DFT-HSE06 gives the neutral N vacancy (site 1 of 2) in N4 Y3 Zr2 (P-3m1) (supercell of 36 atoms) a density of states within about 0.4 eV of the Fermi energy of 0.339 states/eV per atom.